Computed values

Task: estimate the DFT (LDA) result for a Bi_{Si} center (next to 3 Co and 6 Ti) in TiCoSi [P31m] (on 1 of 9 sublattice sites) (remark: doubtful: it includes the strain energy of another functional's geometry).
Answer: substitution energy 3.28 eV

Task: estimate the r2SCAN+D3(BJ)-ATM result for a Sn_{Sb} center in orthorhombic zinc monoantimonide [Pbca] (on 1 of 16 sublattice sites) (remark: doubtful: it includes the strain energy of another functional's geometry).
Answer: substitution energy 0.75 eV

Q: What does rev-vdW-DF2 give for an Au_{Hg} center in LiMgPdHg [F4̄3m] (on 1 of 8 sublattice sites) (remark: doubtful: it includes the strain energy of another functional's geometry)?
A: The substitution energy is -0.18 eV.

Task: estimate the MACE-MPA-0 (machine-learned potential) result for Br substituting for Se (next to 2 Hf and 1 Ta) in HfTaSe2Te2 [Pm] (1 in 8) (remark: doubtful: it includes the strain energy of another functional's geometry).
Answer: substitution energy 0.08 eV

Task: estimate the DFT-r2SCAN result for Cu substituting for Ag (9-fold site) in MgYAg [P31m] (1 in 9).
Answer: substitution energy 0.29 eV

Q: What does DFT (LDA) give for Te substituting for Sb (next to 4 Al) in GaAl3PSb2As [Pm] (1 in 8) (remark: doubtful: it includes the strain energy of another functional's geometry)?
A: The substitution energy is 0.18 eV.

Q: What does DFT-r2SCAN give for a W_{Mo} center in Li₂HfMoO₆ [R3] (on 1 of 4 sublattice sites) (remark: doubtful: it includes the strain energy of another functional's geometry)?
A: The substitution energy is -0.84 eV.

Q: What does DFT-PBEsol give for an Al_{Sn} center in ordered Sn₀.₁₂₅Si₀.₃₇₅Ge₀.₅ [R3m] (on 1 of 4 sublattice sites)?
A: The substitution energy is -0.21 eV.

Task: estimate the PBE+D3 result for a Se_{P} center in zincblende aluminum monophosphide (on 1 of 16 sublattice sites) (remark: doubtful: it includes the strain energy of another functional's geometry).
Answer: substitution energy 0.54 eV

Task: estimate the SevenNet-l3i5 (machine-learned potential) result for Ge substituting for Sb in AuSb2 [Pa-3] (1 in 16).
Answer: substitution energy 0.22 eV

Q: What does PET-OMat-S (machine-learned potential) give for a Sb_{Si} center (next to 4 Si) in ordered Si₀.₅Ge₀.₅ [P6̄m2] (on 1 of 16 sublattice sites)?
A: The substitution energy is 0.76 eV.

Task: estimate the DFT-PBEsol result for Al substituting for Sn in SnSi3C4 [P-43m] (1 in 4).
Answer: substitution energy -0.89 eV

Task: estimate the DFT-PBEsol result for a Ge_{Sb} center in ordered In₀.₅Al₀.₅Sb [P4̄m2] (on 1 of 16 sublattice sites) (remark: doubtful: it includes the strain energy of another functional's geometry).
Answer: substitution energy 0.64 eV

Task: estimate the rSCAN result for an I_{S} center in MgCo₂S₄ (magnesium cobalt sulfide) [Fd3̄m] (on 1 of 16 sublattice sites) (remark: doubtful: it includes the strain energy of another functional's geometry).
Answer: substitution energy 1.77 eV

Task: estimate the DFT-PBE result for a vanadium substitutional on Mo in MoP₂ (molybdenum diphosphide) [P6₃/mmc] (on 1 of 8 sublattice sites).
Answer: substitution energy 0.07 eV

Task: estimate the PET-OMat-S (machine-learned potential) result for a Cu_{Zn} center in CdHgZnS₃ [P3m1] (at a (0001) biaxial strain of +2% (ordered structure's axes), site fraction 1/4).
Answer: substitution energy 1.61 eV

Q: What does DFT (LDA) give for Ga substituting for Si in alpha-cristobalite SiO2 [P41212] (1 in 8) (remark: doubtful: it includes the strain energy of another functional's geometry)?
A: The substitution energy is 5.85 eV.

Q: What does DFT-PBEsol give for a Bi_{Mo} center in LiMoC₂ [R3̄m] (on 1 of 7 sublattice sites)?
A: The substitution energy is 6.74 eV.

Task: estimate the DFT-PBEsol result for a Sb_{Ge} center (next to 4 Ge) in Ge₂Si [I4̄m2] (on 1 of 20 sublattice sites).
Answer: substitution energy 0.88 eV

Q: What does SevenNet-l3i5+D3(BJ) (machine-learned potential) give for an As_{Se} center (site 5 of 7) in W₂Mo₂SSe₇ [Pm] (on 1 of 14 sublattice sites)?
A: The substitution energy is 0.86 eV.

Q: What does DFT (LDA) give for a W_{Mo} center in Ti₂MoSi₆ [C222] (on 1 of 4 sublattice sites) (remark: doubtful: it includes the strain energy of another functional's geometry)?
A: The substitution energy is 0.38 eV.

Q: What does DFT-PBE give for a Sr_{La} center in LaRu₂P₂ [I4/mmm] (on 1 of 5 sublattice sites)?
A: The substitution energy is 0.71 eV.

Q: What does DFT-PBE give for an O_{N} center (site 2 of 7) in Y₃Sc₂Al₂N₇ [R3m] (on 1 of 21 sublattice sites) (remark: doubtful)?
A: The substitution energy is -3.00 eV.

Q: What does vdW-DF2 give for a Ge_{Al} center in CdInAlO₄ [R3m] (on 1 of 4 sublattice sites) (remark: doubtful: it includes the strain energy of another functional's geometry)?
A: The substitution energy is 4.99 eV.

Task: estimate the PET-OMat-S (machine-learned potential) result for a Mo_{Hf} center in HfZrCN [R3m] (on 1 of 7 sublattice sites).
Answer: substitution energy 2.55 eV

Task: estimate the SevenNet-l3i5 (machine-learned potential) result for a Ge_{Si} center (site 1 of 4) in TiTaSi₄ [C2] (on 1 of 20 sublattice sites).
Answer: substitution energy 0.34 eV

Q: What does DFT-PBEsol give for Ge substituting for Al (site 1 of 3) in Al3B5N8 [Cm] (1 in 6)?
A: The substitution energy is 3.99 eV.

Q: What does DFT-PBE give for a B_{C} center in Si₂CGe [P3m1] (on 1 of 9 sublattice sites)?
A: The substitution energy is -1.51 eV.

Q: What does PBE+D3(BJ) give for an As_{S} center in ordered GaSe₀.₅S₀.₅ [P6₃mc] (biaxial ε∥ = -1.5% on (0001), doping level 1/8)?
A: The substitution energy is 1.99 eV.

Task: estimate the DFT-PBEsol result for an As_{S} center in Be₅O₄S [R3m] (on 1 of 4 sublattice sites).
Answer: substitution energy 2.68 eV

Task: estimate the DFT-PBEsol result for a C_{N} center in Li₃BN₂ (lithium boronitride) [I4₁/amd] (on 1 of 8 sublattice sites).
Answer: substitution energy 4.19 eV

Task: estimate the DFT-PBEsol result for a Lu_{Y} center in YB₆ (yttrium hexaboride) [Pm3̄m] (on 1 of 8 sublattice sites).
Answer: substitution energy 0.83 eV